| crystal | symmetry | theory | remark | result |
|---|---|---|---|---|
| PdCuSr2Ba2O4Se2 | I-4m2 | HSE | - | cell volume per atom 19 Å³ per atom |
| Cu4ZrMg | F-43m | r²SCAN-L | - | density of states within about 0.2 eV of the Fermi energy 0.443 states/eV per atom |
| ordered Hg0.5Zn0.5Se0.375S0.625 | P1 | HSE | - | electron effective mass 0.12 mₑ |
| YRhPdIn | F-43m | PET-OMat-S (machine-learned potential) | without LO-TO splitting | highest Γ-point phonon frequency 172 1/cm |